{"compound": "Sc2Se", "space_group": "Pnma", "method": "r2SCAN", "elongation of the crystal's equilibrium form": 1.05, "degree of flatness of the equilibrium particle shape": 1.11, "Wulff area fraction of the main facet family [%]": 32, "average surface energy of the equilibrium crystal shape [J/m²]": 0.96, "5 nm particle formation energy [eV atom⁻¹]": -0.980, "Wadell sphericity of the Wulff polyhedron": 0.95}
{"compound": "NiAs2O4", "space_group": "P42/mbc", "method": "r²SCAN+U", "shear modulus G [GPa]": 30, "modulus of elasticity [GPa]": 80}
{"compound": "NiSn4 intermetallic", "space_group": "P3121", "method": "r2SCAN", "E_f [eV atom⁻¹]": 0.04}
{"compound": "Mn3Pd6Bi intermetallic", "space_group": "P21/m", "method": "r2SCAN", "maximum magnetic moment on an individual atom [μB]": 4.16, "net magnetization [T]": 0.00, "absolute spin polarisation at the Fermi level [%]": 0.00, "magnetic energy difference ΔE = E_other − E_FM (lowest-energy other order) [meV per magnetic atom]": -129.7}
{"compound": "KSr2YPtZn3", "space_group": "P-6m2", "method": "r²SCAN+rVV10", "elongation of the crystal's equilibrium form": 1, "degree of flatness of the equilibrium particle shape": 2.88, "Wulff area fraction of the main facet family [%]": 57, "average surface energy of the equilibrium crystal shape [J/m²]": 0.46, "5 nm particle formation energy [eV atom⁻¹]": -0.293, "Wadell sphericity of the Wulff polyhedron": 0.77}
{"compound": "Rb3As2Br9", "space_group": "P-3m1", "method": "r²SCAN+rVV10", "total magnetic moment per atom [μB/atom]": 0.00}
{"compound": "lutetium scandium carbide LuScC", "space_group": "R3m", "method": "r²SCAN+D4", "E_f [eV atom⁻¹]": -0.53}
{"compound": "CaY2Al6 intermetallic", "space_group": "I41/amd", "system": "compare: mixture", "method": "RPBE against the same mixture relaxed again", "E_RPBE(compound) − E_RPBE(competing-phase mixture) [meV per atom]": 11}
{"compound": "scandium indium sulfide ScInS2", "space_group": "P63/mmc", "method": "HSE06", "calculated direct gap E_g^dir [eV]": 2.21, "calculated band gap including spin-orbit coupling [eV]": 0.90}
{"compound": "potassium indium fluoride K3InF6", "space_group": "Pn-3", "method": "r2SCAN", "crystal density [g/cm³]": 3.19, "cohesive energy per atom [eV atom⁻¹]": 4.00}
{"compound": "rubidium auride", "space_group": "Cmcm", "method": "optB86b-vdW", "total magnetic moment per atom [μB/atom]": 0.00}
{"compound": "Sr2CuNi2GaTe2O12", "space_group": "P-1", "method": "r²SCAN+U", "total magnetic moment per atom [μB/atom]": 0.00}
{"compound": "Mg3B2N4", "space_group": "P2/c", "method": "HSE06", "calculated direct gap E_g^dir [eV]": 3.92, "crystal density [g/cm³]": 1.91, "signed distance to the hull of all other phases (positive above) [meV per atom]": 96}
{"compound": "CsY6Au14 intermetallic", "space_group": "P4/mmm", "method": "r2SCAN", "crystal density [g/cm³]": 11.78, "signed distance to the hull of all other phases (positive above) [meV per atom]": 82, "cohesive energy per atom [eV atom⁻¹]": 4.24, "N(E_F) [per eV per atom]": 0.44}
{"compound": "Pt3Ga2GeSi3", "space_group": "Pmmn", "method": "r2SCAN", "calculated energy gap [eV]": 0.00}
{"compound": "germanium-III", "method": "G0W0 from r²SCAN (with r²SCAN's spin-orbit coupling added)", "minimum vertical band gap from one-shot GW with spin-orbit coupling [eV]": 0.91, "calculated energy difference between the lowest direct and fundamental quasiparticle gaps (G₀W₀ including spin–orbit coupling) [eV]": 0.00}